DFT results

Compound, System, Method, Density of states within about 0.2 eV of the Fermi energy [states/eV per atom]
tantalum disulphide, "two-dimensional (2D) nanosheet, 2L, θ = 180°, S atop S", r2SCAN, 0.472